DFT results

## encounter complex in the gas-phase protolytic reaction of ScCl₃ with HI yielding ScCl₂I and HCl, singlet
ωB97M-V//ωB97X-D3(BJ) results
remark: not checked against measurements
relative enthalpy at 298 K (vs. separated reactants): -53.6 kJ/mol